{"compound": "ThCr2Si2-type BaCo2As2", "system": "double counting: fixed, kelvin: 600", "method": "r2SCAN+DMFT at 600 K with a fixed double counting", "proportion of states on the magnetic ions at the poorer edge of the DMFT band gap, defined as 0 if the gap is absent or set by a broad band [%]": 0.00}
{"compound": "orthorhombic Bi2Al4O9", "space_group": "Pbam, no. 55", "method": "hybrid DFT (HSE06)", "HSE06 minimum same-k energy spacing from the lowest conduction band to the next near the conduction band minimum (up to 5 eV) [eV]": 0.56}
{"compound": "ZnIn2SnSb4", "space_group": "I-4", "method": "r2SCAN+rVV10", "shear modulus [GPa]": 25, "Young's modulus [GPa]": 63}
{"compound": "rhombohedral MgZrO3", "space_group": "R3c, no. 161", "system": "lithium on the magnesium site (Li_Mg)", "method": "r2SCAN, against HSE06's band edges", "depth of the donor charge transition level from the CBM [eV]": 5.45, "energy separation between the deepest defect level and the nearest band edge [eV]": 1.17, "dopant acceptor level above the VBM [eV]": 1.17}
{"compound": "luzonite Ga3AlAs4", "system": "start: r²SCAN", "method": "G0W0@r2SCAN", "lowest direct r2SCAN+G0W0 bandgap [eV]": 1.82, "minimum direct gap minus fundamental gap from G0W0 on top of r2SCAN [eV]": 0.00, "measured": "Ga0.75Al0.25As (alloy, F-43m): band gap = 1.81 eV (film, 300 K, direct, reflectivity)"}
{"compound": "L12 CoPt3", "method": "DFT (r2SCAN)", "surface energy γ of the lowest-energy face in its most stable termination [J/m^2]": 1.46, "WF of the most easily formed facet in its most stable termination [eV]": 5.61}
{"compound": "monoclinic BaHf4N6", "space_group": "P21/m, no. 11", "method": "hybrid DFT (HSE06)", "calculated bandgap [eV]": 2.80}
{"compound": "Hg3CdS4", "space_group": "I-42m", "system": "(001) surface", "method": "HSE06, as a correction to r2SCAN+rVV10", "E_vac − E_VBM (HSE06) [eV]": 6.00, "depth of the HSE06 conduction band minimum below the vacuum level [eV]": 5.18}